Si, (Au(Si) + Bi(Si)) complex, charge -1, spin 1/2, about C1 symmetry, nucleus: Si with 3 Si at 2.32 to 2.36 Å and 1 Au at 2.38 Å, with the most spin by PBEsol on HSE06 geometries (remark: the isotropic part lacks core polarization) → Si-29 contact hyperfine constant -72.3 MHz, ²⁹Si dipolar hyperfine coupling T (A∥ = a_iso + 2T) -17.9 MHz
4H-SiC (space group P63mc), Ir on Si's site, 4H polytype, charge 0, spin 1/2, on the hexagonal site of Si, about Cs symmetry, nucleus: Si with 4 C at 1.86 to 1.88 Å, 3.11 Å from the atom with the most spin, mean of 2 alike by DFT-HSE06 (remark: the isotropic part lacks core polarization) → Si-29 contact hyperfine constant -22.0 MHz, ²⁹Si dipolar hyperfine coupling T (A∥ = a_iso + 2T) -1.47 MHz
β-Si3N4 (space group P63/m), C on Si's site next to Ge on Si's site, charge -1, spin 1/2, about C1 symmetry, nucleus: Si with 4 N at 1.73 to 1.77 Å, 2.99 Å from the atom with the most spin by r2SCAN on HSE06 geometries (remark: the isotropic part lacks core polarization) → Si-29 contact hyperfine constant -78.6 MHz, ²⁹Si dipolar hyperfine coupling T (A∥ = a_iso + 2T) -4.17 MHz
hafnon (HfSiO4), (Si(Hf) + Y(Hf)) complex, charge 0, spin 1/2, about Cs symmetry, nucleus: Si with 4 O at 1.59 to 1.65 Å, 3.1 Å from the atom with the most spin by r2SCAN on HSE06 geometries (remark: a lower, rearranged state exists; the isotropic part lacks core polarization) → Si-29 contact hyperfine constant 3.92 MHz, ²⁹Si dipolar hyperfine coupling T (A∥ = a_iso + 2T) -0.26 MHz
alpha-quartz SiO2, (Zr(Si) + O(i)) complex, charge -1, spin 1/2, about C1 symmetry, nucleus: Si with 5 O at 1.66 to 1.79 Å, 1.79 Å from the atom with the most spin by DFT-HSE06 (remark: the isotropic part lacks core polarization) → Si-29 contact hyperfine constant 42.4 MHz, ²⁹Si dipolar hyperfine coupling T (A∥ = a_iso + 2T) -1.28 MHz
zinc-blende Si0.5Ge0.5, Au(Si) center, an ordered alloy, charge 0, spin 1/2, about Cs symmetry, nucleus: Si with 4 Ge at 2.35 to 2.40 Å, 4.78 Å from the atom with the most spin by DFT-HSE06 (remark: not the lowest state that a search found; the ground state is unsure; sensitive to the k-mesh; rough, as it's sensitive to the k-mesh; the isotropic part lacks core polarization) → Si-29 contact hyperfine constant 9.02 MHz, ²⁹Si dipolar hyperfine coupling T (A∥ = a_iso + 2T) 1.80 MHz